Calculated properties

(0001) surface of β-Si3N4 bearing 6.0 NH2 and 6.0 NH per square nanometer, gain peak (mostly the bend of NH bonded to two Si) in the infrared difference spectrum (after less before, reacting groups only, field normal to the surface, 20 cm-1 line width) of the step N-H* + SiPh(OMe)3 → N-SiPh(OMe)2* + MeOH, simulation cell of 1.5 nm² by r2SCAN+rVV10 (remark: such values missed their lab check in r2SCAN+rVV10; the product may have lower forms) → band position (harmonic approximation) 1237 cm^-1
amorphous In-Ga-Zn-O (In:Ga:Zn = 2:1:3), In atom (with a share of the trapped electrons; neighbours O at 2.14, 2.21, 2.33 and 2.36 Å; nearest metal Ga at 2.86 Å; 1.87 Å from the defect) at an O vacancy holding one H (charge -1; as H on metal; the missing O was bonded to 2 In and 1 Ga; nearest metals In at 1.9 Å, Ga at 1.9 Å, In at 2.4 Å, Zn at 2.6 Å and Zn at 3.3 Å) by r2SCAN ΔSCF (remark: not checked against measurements; a learned potential made the glass; it may ionize in a larger cell; metals trap two of the electrons, and in HSE06 such forms are almost never as stable as charge +1; without the cell's charged background, about 0.2 eV higher per unit of positive charge) → ΔEB(In 3d) with respect to the pristine-film In average -0.36 eV
the reaction Ni(CH2CHCH2)Cp(g) + 44/5 O2(g) → Ni(s) + 8 CO2(g) + 17/5 H2(g) + 8/5 H2O(g) by ωB97M-V with measured sublimation enthalpies (remark: this method missed its lab check) → reaction enthalpy at 298 K -38.79 eV
Al4Sb3As (P-43m), point defect Cl_As, chemically ordered alloy, elemental reservoirs (Δμi = 0 for all species) by HSE06 (remark: not checked against measurements) → energy of defect formation with the Fermi level at the gap centre 1.30 eV, most stable charge state with the Fermi level at midgap 2 e, E_form at the VBM (q = +2) -0.12 eV, E_form at the VBM (q = 0) 1.57 eV